Computed values

PET-OMAD-S (machine-learned potential) gives MgGeO₃ ilmenite a shear modulus (Hill average) of 94.99 GPa, a Young's modulus (Hill average) of 241.0 GPa, an elastic constant C11 of 347.6 GPa, an elastic constant C12 of 134.3 GPa, an elastic constant C13 of 87.24 GPa and an elastic constant C33 of 272.7 GPa. PET-OMAD-S (machine-learned potential) predicts that Sn₂PbCdS₃Se in Pm has a shear modulus (Hill average) of 19.73 GPa, a Young's modulus (Hill average) of 51.84 GPa, a Poisson's ratio (Hill average) of 0.314, a longitudinal speed of sound in a polycrystal of 3.379 km/s, a transverse speed of sound in a polycrystal of 1.761 km/s and an elastic Debye temperature of 203.7 K. PET-OMat-S (machine-learned potential) gives Pb₃SnS₈ in R-3 a shear modulus (Hill average) of 9.99 GPa, a Young's modulus (Hill average) of 27.61 GPa, a highest zone-centre vibration of the computed cell of 463.9 cm⁻¹, a Poisson's ratio (Hill average) of 0.382, a longitudinal speed of sound in a polycrystal of 3.256 km/s and a transverse speed of sound in a polycrystal of 1.421 km/s. MACE-MPA-0 (machine-learned potential) predicts that CdZnSr₄P₂As₂ in Pm has a shear modulus (Hill average) of 15.79 GPa, a Young's modulus (Hill average) of 41.01 GPa, a highest zone-centre vibration of the computed cell of 323.9 cm⁻¹, a Poisson's ratio (Hill average) of 0.298, a longitudinal speed of sound in a polycrystal of 3.640 km/s and a transverse speed of sound in a polycrystal of 1.951 km/s. PET-OMat-S (machine-learned potential) predicts that Mo3Cr5 in P4/mmm has a shear modulus (Hill average) of 102.1 GPa, a Young's modulus (Hill average) of 266.4 GPa, an elastic constant C11 of 410.4 GPa, an elastic constant C12 of 127.8 GPa, an elastic constant C13 of 139.2 GPa and an elastic constant C33 of 415.2 GPa. PET-OMat-S (machine-learned potential) gives InAu₄Sr in F-43m a shear modulus (Hill average) of 14.55 GPa, a Young's modulus (Hill average) of 41.13 GPa, an elastic constant C11 of 91.52 GPa, an elastic constant C12 of 72.43 GPa, an elastic constant C44 of 19.31 GPa and a Poisson's ratio (Hill average) of 0.413. PET-OMAD-S (machine-learned potential) gives Nb₂TiBaO₈ in P-3m1 a shear modulus (Hill average) of 25.25 GPa, a Young's modulus (Hill average) of 67.59 GPa, an elastic constant C11 of 127.6 GPa, an elastic constant C12 of 76.77 GPa, an elastic constant C13 of 35.92 GPa and an elastic constant C33 of 96.12 GPa. PET-MAD-S 1.6 (machine-learned potential) gives TiTaGe in Fmmm a shear modulus (Hill average) of 86.71 GPa, a Young's modulus (Hill average) of 219.2 GPa, a Poisson's ratio (Hill average) of 0.264, a longitudinal speed of sound in a polycrystal of 5.155 km/s, a transverse speed of sound in a polycrystal of 2.920 km/s and an elastic Debye temperature of 380.4 K. SevenNet-0 (machine-learned potential) gives InCd₂LiS₄ in I-42m a shear modulus (Hill average) of 15.57 GPa, a Young's modulus (Hill average) of 41.60 GPa, an elastic constant C11 of 52.88 GPa, an elastic constant C12 of 35.30 GPa, an elastic constant C13 of 37.03 GPa and an elastic constant C33 of 57.68 GPa. MACE-MPA-0 (machine-learned potential) gives Hf5Au in P4/mmm a shear modulus (Hill average) of 42.75 GPa, a Young's modulus (Hill average) of 114.7 GPa, an elastic constant C11 of 185.4 GPa, an elastic constant C12 of 75.06 GPa, an elastic constant C13 of 107.0 GPa and an elastic constant C33 of 140.6 GPa. MACE-MPA-0 (machine-learned potential) gives Hf₆CNO in P312 a shear modulus (Hill average) of 91.02 GPa, a Young's modulus (Hill average) of 235.4 GPa, a highest zone-centre vibration of the computed cell of 494.4 cm⁻¹, an energy of mixing from Hf6N2O and Hf6C2O in the P-31m structure of 1.754 meV/atom, a Poisson's ratio (Hill average) of 0.293 and a longitudinal speed of sound in a polycrystal of 4.865 km/s. MACE-MPA-0 (machine-learned potential) predicts that Rh4Fe in I4/m (remark: not the ground state) has a shear modulus (Hill average) of 130.2 GPa, a Young's modulus (Hill average) of 332.6 GPa, an elastic constant C11 of 393.0 GPa, an elastic constant C12 of 155.9 GPa, an elastic constant C13 of 193.2 GPa and an elastic constant C33 of 365.6 GPa. PET-OMat-S (machine-learned potential) predicts that CuAuHgSiSe4 in I-4 has a shear modulus (Hill average) of 18.79 GPa, a Young's modulus (Hill average) of 50.73 GPa, a highest zone-centre vibration of the computed cell of 371.9 cm⁻¹, a Poisson's ratio (Hill average) of 0.350, a longitudinal speed of sound in a polycrystal of 3.473 km/s and a transverse speed of sound in a polycrystal of 1.667 km/s. SevenNet-0 (machine-learned potential) gives TlK₂Cl₃ in Immm a shear modulus (Hill average) of 6.72 GPa, a Young's modulus (Hill average) of 17.70 GPa, a Poisson's ratio (Hill average) of 0.316, a longitudinal speed of sound in a polycrystal of 2.771 km/s, a transverse speed of sound in a polycrystal of 1.436 km/s and an elastic Debye temperature of 149.2 K. MACE-MPA-0 (machine-learned potential) gives ScGa₃O₆ in R-3 a shear modulus (Hill average) of 52.17 GPa, a Young's modulus (Hill average) of 142.1 GPa, an elastic constant C11 of 244.4 GPa, an elastic constant C12 of 142.5 GPa, an elastic constant C13 of 138.6 GPa and an elastic constant C33 of 216.6 GPa. PET-OMat-S (machine-learned potential) predicts that RuZrTe in F-43m has a shear modulus (Hill average) of 68.71 GPa, a Young's modulus (Hill average) of 172.8 GPa, an elastic constant C11 of 211.3 GPa, an elastic constant C12 of 72.24 GPa, an elastic constant C44 of 68.17 GPa and a Poisson's ratio (Hill average) of 0.257. PBEsol predicts that rock-salt BaTe in Fm-3m has a shear modulus (Hill average) of 17.80 GPa, a Young's modulus (Hill average) of 45.07 GPa, an elastic constant C11 of 78.52 GPa, an elastic constant C12 of 8.97 GPa, an elastic constant C44 of 10.96 GPa and a highest zone-centre vibration of the computed cell of 103.1 cm⁻¹. PET-MAD-S 1.6 (machine-learned potential) gives TaNb2WO6 in R3 (remark: doubtful: the cell is unstable against strain in DFT) a shear modulus (Hill average) of 83.91 GPa, a Young's modulus (Hill average) of 224.8 GPa, an elastic constant C11 of 295.7 GPa, an elastic constant C12 of 187.3 GPa, an elastic constant C13 of 188.5 GPa and an elastic constant C33 of 401.4 GPa. PBEsol gives Pt₂RbKCs₂C₄ in Cm a shear modulus (Hill average) of 16.30 GPa, a Young's modulus (Hill average) of 42.92 GPa, an energy of mixing from CsRbPtC2 and CsKPtC2 in the P3m1 structure of -0.116 meV/atom, a Poisson's ratio (Hill average) of 0.317, a longitudinal speed of sound in a polycrystal of 3.425 km/s and a transverse speed of sound in a polycrystal of 1.773 km/s. MACE-MPA-0 (machine-learned potential) predicts that Zr₄C₃O in Pm-3m has a shear modulus (Hill average) of 155.3 GPa, a Young's modulus (Hill average) of 388.8 GPa, a highest zone-centre vibration of the computed cell of 519.1 cm⁻¹, a Poisson's ratio (Hill average) of 0.252, a longitudinal speed of sound in a polycrystal of 8.348 km/s and a transverse speed of sound in a polycrystal of 4.809 km/s. r²SCAN predicts that InGa2SbAs2 in Cm has a shear modulus (Hill average) of 35.98 GPa, a Young's modulus (Hill average) of 89.98 GPa, a Poisson's ratio (Hill average) of 0.251, a Vickers hardness (empirical estimate) of 5.433 GPa and a longitudinal speed of sound in a polycrystal of 4.442 km/s. PBEsol gives Al₂CaS₄ in I422 a shear modulus (Hill average) of 25.87 GPa, a Young's modulus (Hill average) of 64.87 GPa, an elastic constant C11 of 60.65 GPa, an elastic constant C12 of 31.44 GPa and an elastic constant C13 of 20.77 GPa. PET-MAD-S 1.6 (machine-learned potential) gives CaAg2Ga3 in P6/mmm a shear modulus (Hill average) of 30.13 GPa, a Young's modulus (Hill average) of 78.88 GPa, an elastic constant C11 of 105.5 GPa, an elastic constant C12 of 45.03 GPa, an elastic constant C13 of 44.47 GPa and an elastic constant C33 of 146.6 GPa. r²SCAN gives InB₃P₂As₂ in Amm2 a shear modulus (Hill average) of 64.50 GPa, a Young's modulus (Hill average) of 160.8 GPa, a Poisson's ratio (Hill average) of 0.246, a Vickers hardness (empirical estimate) of 9.739 GPa, a longitudinal speed of sound in a polycrystal of 6.451 km/s and a transverse speed of sound in a polycrystal of 3.743 km/s. MACE-MPA-0 (machine-learned potential) predicts that Mn2VAl3 in P4/mmm has a shear modulus (Hill average) of 68.90 GPa, a Young's modulus (Hill average) of 178.0 GPa, an elastic constant C11 of 241.0 GPa, an elastic constant C12 of 53.32 GPa, an elastic constant C13 of 123.6 GPa and an elastic constant C33 of 203.4 GPa. MACE-MPA-0 (machine-learned potential) predicts that Nb₃TaC₄ in Pm-3m has a shear modulus (Hill average) of 188.7 GPa, a Young's modulus (Hill average) of 479.5 GPa, an elastic constant C11 of 690.0 GPa, an elastic constant C12 of 178.3 GPa, an elastic constant C44 of 153.6 GPa and a Poisson's ratio (Hill average) of 0.271. PET-MAD-S 1.6 (machine-learned potential) predicts that ZnK₄Sb₂ in R-3m has a shear modulus (Hill average) of 5.20 GPa, a Young's modulus (Hill average) of 13.76 GPa, an elastic constant C11 of 23.31 GPa, an elastic constant C12 of 7.81 GPa, an elastic constant C13 of 5.80 GPa and an elastic constant C33 of 32.17 GPa. PBEsol predicts that ZnTlF₃ in Pm-3m has a shear modulus (Hill average) of 31.70 GPa, a Young's modulus (Hill average) of 84.49 GPa, an elastic constant C11 of 124.0 GPa, an elastic constant C12 of 64.20 GPa and an elastic constant C44 of 32.96 GPa. PET-MAD-S 1.6+D3(BJ) (machine-learned potential) predicts that Cu2C4N2H4IBr in P1 has a shear modulus (Hill average) of 6.73 GPa, a Young's modulus (Hill average) of 17.71 GPa, a highest zone-centre vibration of the computed cell of 3164 cm⁻¹, an energy of mixing from CuC2NH2Br and CuC2NH2I in the P-1 structure of 2.192 meV/atom and a Poisson's ratio (Hill average) of 0.316. PET-MAD-S 1.6 (machine-learned potential) predicts that GaHgPdBa in R3m has a shear modulus (Hill average) of 17.23 GPa, a Young's modulus (Hill average) of 46.51 GPa, an elastic constant C11 of 85.76 GPa, an elastic constant C12 of 54.83 GPa, an elastic constant C13 of 38.91 GPa and an elastic constant C33 of 52.78 GPa. PBEsol gives RbBaAs in P4/nmm a shear modulus (Hill average) of 7.75 GPa, a Young's modulus (Hill average) of 20.39 GPa, an elastic constant C11 of 29.23 GPa, an elastic constant C12 of 17.37 GPa and an elastic constant C13 of 9.48 GPa. LDA gives InAlPBi in P-4m2 a shear modulus (Hill average) of 24.58 GPa, a Young's modulus (Hill average) of 64.49 GPa, an elastic constant C11 of 92.63 GPa, an elastic constant C12 of 34.23 GPa, an elastic constant C13 of 44.86 GPa and an elastic constant C33 of 81.04 GPa.